Al(acac)(CH₃)₂* → Al(CH₃)₂* + acac* on Pt(111), acac: acetylacetonate / harmonic transition-state theory on RPBE//rev-vdW-DF2 (remark: a reactant or product has no intact minimum; further bonds break past the saddle) / common logarithm of the reaction probability per molecule striking the surface from the gas at 300 °C: -15.3
the reaction O3* → O2* + O* on Ru(10-15) precovered with 8.9 O per nm², 1.35 nm² cell / harmonic transition-state theory on r2SCAN+rVV10//rev-vdW-DF2 (remark: the same calculation in rev-vdW-DF2 missed its lab check on clean surfaces' barriers; the layer rearranges into a higher form than its reference, and a lower one may exist; the search may have missed a lower arrangement of the layer; the barrier may be far too high, as the top wasn't joined to the reactant; any barrier to entering the layer is left out; no saddle, as the path falls straight to the products) / log10 of the reactive sticking probability at 300 °C, assuming no blocking by the layer: 0.0
reaction NiCp(NO)* → Ni(cyclo[CCHCHCHCH])(NO)* + H* on Ni-terminated δ-Ni2Si(100) (axes b < a < c) precovered with 7.6 H per nm², 1.05 nm² cell / harmonic transition-state theory on RPBE//rev-vdW-DF2 (remark: the barrier may be too high, as the path starts above the reactants' lowest state; the layer rearranges into a higher form than its reference, and a lower one may exist; may be too fast, as any rise to the separated fragments isn't counted) / log10 of the reactive sticking probability at 300 °C, assuming no blocking by the layer: -9.2
reaction SiH3N(CH3)2* → SiH2N(CH3)2* + H* on Si-terminated PtSi(011) (axes b < a < c) precovered with 3.8 PF3 per nm², 1.58 nm² cell / harmonic transition-state theory on optB88-vdW//rev-vdW-DF2 (remark: the same calculation in rev-vdW-DF2 missed its lab check on clean surfaces' barriers; counts from the reactant's rearranged layer; any barrier to entering the layer is left out; may be too fast, as any rise to the separated fragments isn't counted) / log10 of the reactive sticking probability at 300 °C, assuming no blocking by the layer: -2.5
loss of one H atom from adsorbed Ir(CH₂CHCH₂)(CO)₃ to the Ir(211) surface, leaving Ir(CH₂CHCH)(CO)₃* and H*, at a CH₂CHCH₂ precoverage of 2.2 per nm², 1.82 nm² cell / harmonic transition-state theory on r2SCAN+rVV10//rev-vdW-DF2 (remark: the same calculation in rev-vdW-DF2 missed its lab check on clean surfaces' barriers; may be too fast, as any rise to the separated fragments isn't counted) / log10 of the reactive sticking probability at 300 °C, assuming no blocking by the layer: 0.0
bond cleavage in Ni(CH₂CHCH₂)₂* yielding Ni(CH₂CHCH₂)(CH₂CHCH)* and H* on the Al/Ni-terminated (110) facet of NiAl decorated with Ni adatoms at 22.4 nm⁻², 0.94 nm² cell / harmonic transition-state theory on rev-vdW-DF2 (remark: this method missed its lab check on clean surfaces' barriers; the surface itself rearranges; may be too fast, as any rise to the separated fragments isn't counted) / common logarithm of the reaction probability per molecule striking the surface from the gas at 300 °C: 0.0
reaction Rh(C2H4)2(acac)* → Rh(C2H4)(acac)* + C2H4* on Rh(111) precovered with 5.7 NH per nm², 1.57 nm² cell, acac: acetylacetonate / harmonic transition-state theory on rev-vdW-DF2 (remark: this method missed its lab check on clean surfaces' barriers; the barrier may be far too high, as the path may not begin at the reactant's lowest pose; any barrier to entering the layer is left out; DFT didn't follow the whole path; may be too fast, as any rise to the separated fragments isn't counted) / log10 of the reactive sticking probability at 300 °C, assuming no blocking by the layer: -6.6
reaction Al(N(CH3)2)3* → Al(N(CH3)2)2* + N(CH3)2* on Al-terminated RuAl(100) precovered with 1.9 chd per nm², 1.61 nm² cell, chd: 1,3-cyclohexadiene / harmonic transition-state theory on RPBE//rev-vdW-DF2 (remark: the layer rearranges into a higher form than its reference, and a lower one may exist; may be too fast, as any rise to the separated fragments isn't counted) / log10 of the reactive sticking probability at 300 °C, assuming no blocking by the layer: -24.9
bond scission in SiH₃CH₃* to give CH₃* and SiH₃* on Si-terminated NiSi₂(111) with a pre-existing Cl adlayer of 9.5 atoms per nm², 1.15 nm² cell / harmonic transition-state theory on rev-vdW-DF2 (remark: this method missed its lab check on clean surfaces' barriers; the barrier may be too high, as the path starts above the reactants' lowest state; the surface itself rearranges; the layer rearranges into a higher form than its reference, and a lower one may exist) / log10 of the reactive sticking probability at 300 °C, assuming no blocking by the layer: -28.5
breakup of surface-bound HCOOH into adsorbed HCO and OH fragments on the (110) face of molybdenum already carrying 7.1 CO per square nanometer, 1.12 nm² cell / harmonic transition-state theory on r2SCAN+rVV10//rev-vdW-DF2 (remark: the same calculation in rev-vdW-DF2 missed its lab check on clean surfaces' barriers; any barrier to entering the layer is left out) / log10 of the reactive sticking probability at 300 °C, assuming no blocking by the layer: 0.0
reaction RuCl₂(CO)₃* → RuCl₂(CO)₂* + CO* on the Ru/Si termination of CsCl-type RuSi(110) precovered by Si at 14.4 per nm², 0.97 nm² cell / harmonic transition-state theory on RPBE//rev-vdW-DF2 (remark: the barrier may be too high, as the path starts above the reactants' lowest state; only an estimate, as no saddle converged; may be too fast, as any rise to the separated fragments isn't counted) / common logarithm of the reaction probability per molecule striking the surface from the gas at 300 °C: -8.0
WO₂Cl₂* → WOCl₂* + O* step on Si-terminated t-WSi₂(112) at a N(CH₃)₂ precoverage of 4.0 nm⁻², 1.24 nm² cell / harmonic transition-state theory on RPBE//rev-vdW-DF2 (remark: the surface itself rearranges; the layer rearranges into a higher form than its reference, and a lower one may exist; any barrier to entering the layer is left out; may be too fast, as any rise to the separated fragments isn't counted) / log10 of the reactive sticking probability at 300 °C, assuming no blocking by the layer: -25.8
Ta(CH₃)₃Cl₂* → Ta(CH₃)₃Cl* + Cl* on the Al-terminated Al₃Ta(110) surface with 3.6 CH₃CH(CH₂)CH₃/nm² preadsorbed, 1.4 nm² cell / harmonic transition-state theory on RPBE//rev-vdW-DF2 (remark: the barrier may be too high, as the path starts above the reactants' lowest state; the saddle has no imaginary mode on a rigid slab; the layer rearranges into a higher form than its reference, and a lower one may exist; may be too fast, as any rise to the separated fragments isn't counted) / log10 of the reactive sticking probability at 300 °C, assuming no blocking by the layer: -22.4
the reaction Cu(hfac)(vtms)* → Cu(hfac)* + vtms* on Al-terminated θ-CuAl2(001) precovered with 1.6 hfac per nm², 1.83 nm² cell, hfac: hexafluoroacetylacetonate, vtms: vinyltrimethylsilane, SiC5H12 / harmonic transition-state theory on RPBE//rev-vdW-DF2 (remark: the surface itself rearranges; the layer rearranges into a higher form than its reference, and a lower one may exist; may be too fast, as any rise to the separated fragments isn't counted; further bonds break past the saddle) / log10 of the reactive sticking probability at 300 °C, assuming no blocking by the layer: -16.7
cleavage of SiH₃N(CH₃)₂* into SiH₂N(CH₃)₂* + H* on a CoSi₂(111) slab terminated by Si and pre-covered by 3.4 acac per nm², 1.49 nm² cell, acac: acetylacetonate / harmonic transition-state theory on r2SCAN+rVV10//rev-vdW-DF2 (remark: the same calculation in rev-vdW-DF2 missed its lab check on clean surfaces' barriers; the layer has a lower arrangement that the search missed; the surface itself rearranges; counts from the reactant's rearranged layer; the top may be too high, as its layer is in a higher form than the reactant's; may be too fast, as any rise to the separated fragments isn't counted) / log10 of the reactive sticking probability at 300 °C, assuming no blocking by the layer: -17.6
the reaction SiHCl3* → SiCl3* + H* on Co/Si-terminated CoSi(100) precovered with 1.9 (EtCp) per nm², 1.56 nm² cell / harmonic transition-state theory on RPBE//rev-vdW-DF2 (remark: any barrier to entering the layer is left out; may be too fast, as any rise to the separated fragments isn't counted) / log10 of the reactive sticking probability at 300 °C, assuming no blocking by the layer: -13.9
the reaction Ti(CH3)Cl3* → Ti(CH2)Cl3* + H* on Si-terminated C54-TiSi2(111) precovered with 17.6 Ti per nm², 1.36 nm² cell / harmonic transition-state theory on r2SCAN+rVV10//rev-vdW-DF2 (remark: the same calculation in rev-vdW-DF2 missed its lab check on clean surfaces' barriers; the program warned about an electronic state; may be too fast, as any rise to the separated fragments isn't counted) / common logarithm of the reaction probability per molecule striking the surface from the gas at 300 °C: 0.0
splitting of adsorbed MoCl₅ into adsorbed MoCl₄ and one Cl adatom on the Si-terminated (112) face of tetragonal MoSi₂ precovered with chlorine at an areal density of 6.5 atoms/nm², 1.24 nm² cell / harmonic transition-state theory on RPBE//rev-vdW-DF2 (remark: the barrier may be far too high, as the path may not begin at the reactant's lowest pose; the saddle has no imaginary mode on a rigid slab; the surface itself rearranges; the layer rearranges into a higher form than its reference, and a lower one may exist; may include a further rebuilding of the surface; the saddle is mainly another motion than the bond's breaking; may be too fast, as any rise to the separated fragments isn't counted; further bonds break past the saddle) / log10 of the reactive sticking probability at 300 °C, assuming no blocking by the layer: -40.7
reaction Al(CH3)3* → Al(CH3)2* + CH3* on Al-terminated γ-TiAl(110) precovered with 8.8 CH3 per nm², 1.37 nm² cell / harmonic transition-state theory on RPBE//rev-vdW-DF2 (remark: the layer has a lower arrangement that the search missed; the saddle has no imaginary mode on a rigid slab; the surface itself rearranges; the layer rearranges into a higher form than its reference, and a lower one may exist; the search may have missed a lower arrangement of the layer; may include a further rebuilding of the surface; the layer is metastable; may be too fast, as any rise to the separated fragments isn't counted) / log10 of the reactive sticking probability at 300 °C, assuming no blocking by the layer: -44.1
SiH₂Cl₂* ⟶ SiHCl₂* + H* on a 10.1 nm⁻² F-precovered, Si-terminated RhSi(011) surface (MnP type, b < a < c), 1.58 nm² cell / harmonic transition-state theory on rev-vdW-DF2 (remark: this method missed its lab check on clean surfaces' barriers; the layer has a lower arrangement that the search missed; the surface itself rearranges; counts from the reactant's rearranged layer; may include a further rebuilding of the surface; any barrier to entering the layer is left out) / log10 of the reactive sticking probability at 300 °C, assuming no blocking by the layer: -2.0